## SrMg2PtIn(100) surface (space group #107), slab thickness = 8.7 Å
SOGGA results
remark: doubtful: it includes the strain energy of another functional's geometry
γ_surf: 0.89 J m⁻²

## Ba2InO3F(100) surface (space group #129), slab thickness = 8.3 Å
optPBE-vdW results
remark: doubtful: it includes the strain energy of another functional's geometry
γ_surf: 0.80 J m⁻²

## Ag8Cu (space group #164), neutral Cu_i, simulation box of 36 atoms
WC results
DOS within ~0.4 eV of E_F: 0.274 states/eV per atom

## YZn2Al2 (space group #139), Ga_Al, sublattice concentration 1/10
LDA results
remark: doubtful: it includes the strain energy of another functional's geometry
substitution energy: -0.03 eV

## HgTlCl(100) surface (space group #129), slab thickness = 6.5 Å
HSE06 results
VBM depth below vacuum: 5.69 eV

## Pd4SiP (space group #70), Ge_Si, sublattice concentration 1/4
r²SCAN results
lattice parameter a: 7.993 Å
lattice constant b: 8.024 Å
c lattice constant: 11.61 Å
mean distance between the dopant and its 8 nearest neighbours: 2.525 Å
change in cell volume per atom: 0.922 %

## Zr2TiCu (space group P4/mmm), (110) surface, 8.7 Å film
MS-PBEl results
remark: doubtful: it includes the strain energy of another functional's geometry
γ_surf: 1.69 J m⁻²

## rhombohedral bismuth iron oxide, Be_Fe, sublattice concentration 1/8
r²SCAN results
substitution energy: -0.49 eV

## ScAuAgGa(110) surface (space group #216), slab thickness = 4.6 Å
vdW-DF results
work function: 3.77 eV

## Na5BrI4(001) surface (space group #139), slab thickness = 15.8 Å
HSE06 results
γ_surf: 0.10 J m⁻²

## HfGe3O8 (space group #3)
r²SCAN results
formation energy: -2.31 eV per atom

## Nb4NiAs (space group #124)
r²SCAN results
DOS within ~0.4 eV of E_F: 0.813 states/eV per atom